DFT results

PBEsol gives CaLaH3F2 (P-4m2) a net magnetic moment μ of 0.0 μ_B/atom.
r2SCAN gives HfTaCo2SnBi (No. 115) a net magnetic moment μ of 0.0 μ_B/atom.
r2SCAN+D4 gives As2Se3 (arsenic selenide) (No. 166) a net magnetic moment μ of 0.0 μ_B/atom.
r2SCAN gives Cu2HgSiSe4 (No. 121) a net magnetic moment μ of 0.0 μ_B/atom.
HSEsol gives HgBe4Te5 (No. 82) a net magnetic moment μ of 0.0 μ_B/atom.
r2SCAN predicts that Hg2In4Pb3 (No. 164) has a net magnetic moment μ of 0.0 μ_B/atom.
r2SCAN+rVV10 predicts that Cu2InSbS4 (Cm) has a net magnetic moment μ of 0.0 μ_B/atom.
r2SCAN+rVV10 gives Cs2AgNbTe4 (No. 5) a net magnetic moment μ of 0.0 μ_B/atom.
r2SCAN predicts that Ag2Be6GaAlO10 (No. 164) has a net magnetic moment μ of 0.0 μ_B/atom.
r2SCAN predicts that half-Heusler HfPtSn has a net magnetic moment μ of 0.0 μ_B/atom.
r2SCAN+rVV10 gives DySb2AsSe6 (P21/m) (remark: 4f moments left out) a net magnetic moment μ of 0.0 μ_B/atom.
r2SCAN+rVV10 predicts that Sb(BO3)(TeO3) (No. 159) has a net magnetic moment μ of 0.0 μ_B/atom.
HSE06 gives wurtzite BAs (P63mc) a net magnetic moment μ of 0.0 μ_B/atom.
r2SCAN predicts that rock-salt potassium fluoride has a net magnetic moment μ of 0.0 μ_B/atom.
r2SCAN predicts that AlRhO3 (No. 160) has a net magnetic moment μ of 0.0 μ_B/atom.
r2SCAN+rVV10 predicts that H2Se4O9 (P1) has a net magnetic moment μ of 0.0 μ_B/atom.